{"compound": "cubic InAgRb₂Br₆", "space_group": "Fm3̄m, #225", "method": "PBEsol", "ΔHf [eV atom⁻¹]": -1.24}
{"compound": "trigonal SnSi₂Ge₃", "space_group": "P3m1, #156", "system": "(112̄0) slab, 8.1 Å film, hydrogen-capped", "method": "SevenNet-l3i5 (machine-learned potential)", "surface formation energy with respect to the bulk and H₂ molecules [J m⁻²]": 0.378}